compound; space group; system; method; result
Sr3Fe2B4C4AsP; #41; -; r²SCAN; "energy above competing phases 68 meV/atom; states at Fermi level 0.05 per eV per atom"
Cu4GeO4; #54; -; r²SCAN; volume 11 Å³ per atom
CuSc3O6; #74; -; r²SCAN; "density 4.24 g/cm³; energy above competing phases 30 meV/atom; cohesive energy 6.32 eV/atom"
Nb7C2; P-1; -; r²SCAN; formation energy -0.4 eV per atom
Co2Pd3; #139; u: 6.3, double counting: fixed, kelvin: 600; PBEsol+DMFT at 600 K with U = 6.3 eV and a fixed double counting, paramagnetic; "paramagnet's gap by DMFT 0.0 eV; paramagnet's largest lasting local moment along one axis by DMFT 1.80 μB; largest instantaneous local moment along one axis by DMFT 1.99 μB"
Y2Pt5Bi; #164; -; r²SCAN; "density 13.88 g/cm³; energy above competing phases 179 meV/atom; cohesive energy 5.71 eV/atom; states at Fermi level 0.64 per eV per atom"
PtSi2As4; #148; -; r2SCAN+rVV10; calculated band gap 0.8 eV
In2C; #3; -; r²SCAN; volume 22 Å³ per atom